Calculated properties

formula & space group & case & functional & mean outward NN displacement Δr around the defect [angstrom] & greatest distance moved by any host atom [angstrom] \\
\hline
Zn$_{2}$CrAl$_{3}$O$_{8}$ & R$\bar{3}$m & neutral Cr antisite on the Zn site (Cr$_\text{Zn}$), 28-atom cell & r²SCAN & 0.037 & 0.069 \\
La$_{4}$GePTe$_{2}$ & P2/m & neutral Te antisite on the P site (Te$_\text{P}$), 32-atom cell & r²SCAN & 0.168 & 0.181 \\